Simulation summary

r²SCAN+rVV10 predicts that H$_{2}$ adsorbed on monolayer WSe$_{2}$ (freestanding) (adsorbed without dissociation, 0.66/nm²) has a closest-contact distance between adsorbate H and surface Se atoms not bonded to each other of 3.38 angstrom and a largest H-H bond length change upon adsorption of 0.002 angstrom.